Task: estimate the PBE+D3(BJ) result for ordered W0.5Mo0.5S2 [P-6m2, No. 187] (+2.4% (0001) biaxial strain, out-of-plane dimension fixed) (remark: without LO-TO splitting).
Answer: highest Γ-point phonon frequency 455 cm^-1

Task: estimate the HSE06@PBE result for pyrite-type RuS2 [Pa-3].
Answer: calculated VBM–CBM gap 1.7 eV
Measurements on RuS2 (Pa-3) find a band gap of 1.38 eV.